{"compound": "HgLi3 intermetallic", "space_group": "Fm-3m, cubic", "system": "(110) surface plane, 6.9 Å thick", "method": "PBE", "electronic density of states near the Fermi level (within about 0.2 eV) [states/eV per atom]": 0.553}
{"compound": "titanium tantalum silicide (TiTaSi4)", "space_group": "F222, orthorhombic", "system": "(110) surface plane, 8.3 Å thick", "method": "PBEsol", "electronic density of states near the Fermi level (within about 0.2 eV) [states/eV per atom]": 0.543}
{"compound": "NbMo2CN2 (11-20) surface", "space_group": "P3m1, trigonal", "system": "7.3 Å thick", "method": "PBE", "electronic density of states near the Fermi level (within about 0.2 eV) [states/eV per atom]": 0.474}
{"compound": "Sc3Pb intermetallic", "space_group": "I4/mmm, tetragonal", "method": "r²SCAN", "electronic density of states near the Fermi level (within about 0.2 eV) [states/eV per atom]": 1.202, "⟨vF⟩ [10⁵ m/s]": 2.002}
{"compound": "niobium carbide (NbC)", "space_group": "F-43m, cubic", "system": "(110) surface plane, 6.8 Å thick", "method": "LDA", "electronic density of states near the Fermi level (within about 0.2 eV) [states/eV per atom]": 0.332}
{"compound": "PdNiGeSi (100) surface", "space_group": "Pmn2_1, orthorhombic", "system": "5.2 Å thick", "method": "PBE", "electronic density of states near the Fermi level (within about 0.2 eV) [states/eV per atom]": 0.431}
{"compound": "tetragonal rutile VO2 (100) surface", "system": "4.6 Å thick", "method": "PBE", "electronic density of states near the Fermi level (within about 0.2 eV) [states/eV per atom]": 0.419, "spin polarization ratio near the Fermi energy [%]": 99.64, "maximum spin magnetic moment on a single atom [μ_B]": 0.786}
{"compound": "alpha-ZrSi (100) surface", "system": "13.9 Å thick", "method": "PBEsol", "electronic density of states near the Fermi level (within about 0.2 eV) [states/eV per atom]": 0.532}
{"compound": "palladium titanium molybdenum sulfide (PdTiMoS6)", "space_group": "Cm, monoclinic", "system": "sheet, thickness 1 layer", "method": "PBE+D3(BJ)", "electronic density of states near the Fermi level (within about 0.2 eV) [states/eV per atom]": 0.237}
{"compound": "Li3In intermetallic", "space_group": "I4/mmm, tetragonal", "method": "PBE", "electronic density of states near the Fermi level (within about 0.2 eV) [states/eV per atom]": 0.388, "⟨vF⟩ [10⁵ m/s]": 7.851}
{"compound": "barium lead hydride (BaPbH6)", "space_group": "R-3m, rhombohedral", "method": "PBE+D3(BJ)", "remark": "doubtful", "electronic density of states near the Fermi level (within about 0.2 eV) [states/eV per atom]": 0.019}
{"compound": "chromium manganese selenide (CrMnSe2)", "space_group": "P-3m1, trigonal", "system": "(10-10) surface plane, 9.9 Å thick", "method": "PBE", "remark": "not the ground state", "electronic density of states near the Fermi level (within about 0.2 eV) [states/eV per atom]": 0.567, "spin polarization ratio near the Fermi energy [%]": 4.93, "maximum spin magnetic moment on a single atom [μ_B]": 3.996}